## dried amorphous SiO2, with strained, exposed Si and 1.4 free OH per nm², surface Si atom (bonded to 3 O, and to C of the adsorbate; 1.4 Å below the adsorbate-free surface's top heavy atom) beside reacted GaEt3 (split into C4H10Ga (on O) and C2H5 (on Si)), coverage 0.69 per nm²
r2SCAN on r2SCAN+rVV10 geometries results
remark: one small patch, and a learned potential made the glass; the surface is metastable, as it has a lower form; other products may be lower
ground-state q_Bader(Si): 3.12 e
Bader charge on Si in the core-hole state, including the charge of the hole: 3.00 e